* VNb4Ta2N7 (space group P-6m2, #187), Hf_{Ta} defect, doped with 16.7% hafnium: r2SCAN (remark: doubtful) net spin magnetisation per cell 0.232 μ_B, largest atomic spin magnetic moment 0.027 μ_B
* stannite-type copper zinc germanium selenide, Fe_{Zn} defect, 1-in-4 replacement: PBEsol+SOC net spin magnetisation per cell 3.951 μ_B, largest atomic spin magnetic moment 3.104 μ_B, max. abs. orbital moment on a single atom 0.063 μ_B
* AsOF (space group P21, #4), neutral V_{As} defect, 36 atoms per supercell: MS-PBEl net spin magnetisation per cell 1 μ_B, largest atomic spin magnetic moment 0.231 μ_B
* Bi2Ge3O9 (space group P63/m), Ti substituting for Bi, 1 in 4: LDA net spin magnetisation per cell 1 μ_B, largest atomic spin magnetic moment 0.687 μ_B
* Bi2MgSrCs2 (space group P-4m2, #115), neutral Sr_{Cs} defect, 24 atoms per supercell: PBEsol (remark: doubtful) net spin magnetisation per cell 0.126 μ_B, largest atomic spin magnetic moment 0.019 μ_B
* Ba2BiTaO6 (space group R-3), Zr substituting for Ta, 1 in 4: DD-RSH-CAM (remark: doubtful) net spin magnetisation per cell 0.250 μ_B, largest atomic spin magnetic moment 0.028 μ_B
* alpha-gallium oxide, Li_{Ga} defect, 1-in-16 replacement: PBEsol net spin magnetisation per cell 1.999 μ_B, largest atomic spin magnetic moment 0.194 μ_B
* Cs4HF3 (space group Pm-3m, #221), neutral V_{H} defect, 32 atoms per supercell: LDA net spin magnetisation per cell 0.952 μ_B, largest atomic spin magnetic moment 0.276 μ_B
* ZnB2C8N8 (zinc tetracyanoborate), neutral V_{C} defect (site 2 of 2) in a sheet, 19 atoms per supercell: GAM net spin magnetisation per cell 2 μ_B, largest atomic spin magnetic moment 1.296 μ_B
* cation-ordered orthorhombic zinc titanium nitride, vanadium atom occupying a titanium lattice site, 1-in-8 replacement: PBEsol net spin magnetisation per cell 1 μ_B, largest atomic spin magnetic moment 0.599 μ_B
* Cd2OS (space group P3m1, #156), neutral V_{Cd} defect (next to 1 O), 36 atoms per supercell: HSE06 (remark: doubtful) net spin magnetisation per cell 2 μ_B
* Ga4PAs3 (space group P3m1, #156), neutral P_{Ga} defect (site 7 of 8), 48 atoms per supercell: BEEF-vdW net spin magnetisation per cell 0.001 μ_B, largest atomic spin magnetic moment 0.000 μ_B
* Y3MnAlS7 (space group P63), As substituting for S (site 3 of 3), 1 in 14: r2SCAN (remark: not the ground state) net spin magnetisation per cell 9 μ_B, largest atomic spin magnetic moment 4.154 μ_B
* MoBa3O6 (space group R-3, #148), F_{O} defect (site 1 of 2), 1-in-24 replacement: PBEsol (remark: doubtful) net spin magnetisation per cell 0.484 μ_B, largest atomic spin magnetic moment 0.092 μ_B
* AgLaFr2Br6 (space group Fm-3m, #225), S_{Br} defect, 1-in-18 replacement: PBEsol (remark: doubtful: the cell isn't fully relaxed) net spin magnetisation per cell 0.805 μ_B, largest atomic spin magnetic moment 0.206 μ_B
* RuCuAl (space group F-43m), Fe substituting for Ru, 1 in 8: N12 (remark: doubtful: the moment doesn't fit the electron count, so bands are partly filled on this k-mesh) net spin magnetisation per cell 1.439 μ_B, largest atomic spin magnetic moment 2.247 μ_B
* LN-type zinc metatitanate, Mn_{Zn} defect, doped with 12.5% manganese: PBEsol net spin magnetisation per cell 5.001 μ_B, largest atomic spin magnetic moment 4.231 μ_B
* beta-gallium(II) sulfide, Zr_{Ga} defect, 1-in-16 replacement: rVV10 net spin magnetisation per cell 0.999 μ_B, largest atomic spin magnetic moment 0.358 μ_B
* GaBP2 (space group P-4m2), neutral H interstitial, 32-atom cell: mBJ net spin magnetisation per cell 1 μ_B, largest atomic spin magnetic moment 0.330 μ_B
* PdFr2H6 (space group Fm-3m, #225), neutral H_{i} defect, 36 atoms per supercell: MS0 net spin magnetisation per cell 1 μ_B
* FeLaCa2O6 (space group R-3, #148), neutral La_{Ca} defect, 40 atoms per supercell: r2SCAN (remark: not the ground state) net spin magnetisation per cell 11 μ_B, largest atomic spin magnetic moment 2.493 μ_B
* GaAl2B2N5 (space group Imm2), Zn substituting for Ga, 1 in 5: r2SCAN net spin magnetisation per cell 1 μ_B, largest atomic spin magnetic moment 0.251 μ_B
* chalcocyanite (copper sulfate), neutral V_{Cu} defect, 48 atoms per supercell: r2SCAN (remark: not the ground state) net spin magnetisation per cell 8.987 μ_B, largest atomic spin magnetic moment 0.880 μ_B
* ZrTeS4 (space group Pmn21), Br substituting for S (site 1 of 4), 1 in 16: rev-vdW-DF2 (remark: doubtful) net spin magnetisation per cell 0.103 μ_B, largest atomic spin magnetic moment 0.031 μ_B
* NiPd3Se4 (space group P42/m, #84), Cr_{Pd} defect (site 1 of 2), 1-in-12 replacement: PBEsol net spin magnetisation per cell 3.982 μ_B, largest atomic spin magnetic moment 3.365 μ_B
* Mn2K2RbF7 (space group I4/mmm, #139), Fe_{Mn} defect, 1-in-4 replacement: r2SCAN (remark: not the ground state) net spin magnetisation per cell 19 μ_B, largest atomic spin magnetic moment 4.402 μ_B
* Cs2TeI6 (space group Fm-3m), S substituting for I, 1 in 24: r2SCAN net spin magnetisation per cell 1 μ_B, largest atomic spin magnetic moment 0.314 μ_B
* AlGa2BN4 (space group P-42m, #111), neutral V_{N} defect, 32 atoms per supercell: AK13 net spin magnetisation per cell 1 μ_B, largest atomic spin magnetic moment 0.324 μ_B
* LaVO3 (lanthanum vanadite) (space group Pnma, #62), P_{O} defect (5-fold site), 1-in-24 replacement: r2SCAN+D3(BJ) (remark: not the ground state) net spin magnetisation per cell 15 μ_B, largest atomic spin magnetic moment 1.565 μ_B
* SnSi15 (space group Cm, #8), neutral V_{Si} defect (site 11 of 15), 48 atoms per supercell: r2SCAN (remark: doubtful: the moment doesn't fit the electron count, so bands are partly filled on this k-mesh) net spin magnetisation per cell 0.625 μ_B, largest atomic spin magnetic moment 0.142 μ_B
* CrK3O8 (space group I-42m, #121), neutral V_{K} defect (8-fold site), 24 atoms per supercell: PBEsol net spin magnetisation per cell 1 μ_B, largest atomic spin magnetic moment 0.820 μ_B
* WMo2VTe8 (space group P3m1), neutral Te vacancy (site 4 of 8), 36-atom cell: rVV10 net spin magnetisation per cell 4.92 μ_B, largest atomic spin magnetic moment 1.006 μ_B